Simulation summary

AuYAs2 (Cmce, #64)
functional: DFT (r2SCAN)
absorption cross section per particle volume (C_abs/V) for a small sphere immersed in water, 400 to 700 nm: 13 μm²/μm³
absorption cross section per particle volume (C_abs/V) for a small sphere immersed in water, 700 to 1350 nm: 4.0 μm²/μm³

Ru5Sc2GeSi2 (P4/mbm, #127)
functional: DFT (r2SCAN)
n(Sc 3d) per atom summed over filled states: 1.7
occupied Sc 3d band center relative to the Fermi level: -2.16 eV
n(Ru 4d) per atom summed over filled states: 7.6
occupied Ru 4d band center relative to the Fermi level: -2.43 eV
n(Ge 4s) per atom summed over filled states: 1.3
occupied Ge 4s band center relative to the Fermi level: -9.47 eV

Ba2Ag3ZnSn4 (P-4m2)
functional: DFT (r2SCAN)
ωp: 4.50 eV
root-mean-square Fermi velocity: 7.16 ×10⁵ m/s
product of resistivity and mean free path: 18.2 ×10⁻¹⁶ Ω m²
ωp,min: 2.99 eV
maximum Drude plasma frequency: 5.09 eV
product of bulk resistivity and mean free path (ρ0λ) along the optimal axis: 14.4 ×10⁻¹⁶ Ω m²

InSbI4 (C2/m, #12)
functional: r2SCAN+rVV10
mdh*: 1.4 m₀
hole effective density of states (Nv) at 300 K: 4.3e+19 cm^-3
VB1–VB2 splitting: 0.79 eV